| Formula | System | Method | Remark | Result |
|---|---|---|---|---|
| C(CH$_2$C)CHCHCHCH ring adsorbed on Ir(100) | - | rev-vdW-DF2 | - | nearest surface Ir distance from adsorbate C 1.93 Å; longest intra-adsorbate C-C bond length 1.52 Å |
| CH3 adsorbed on Si-terminated IrSi(011) (axes b < a < c) precovered with 8.9 CH3 per nm² | surface cell area 1.57 nm² | rev-vdW-DF2 | the layer has a lower arrangement that the search missed | nearest surface Ir distance from adsorbate C 2.15 Å; length of the longest C-H bond within the adsorbed species 1.10 Å |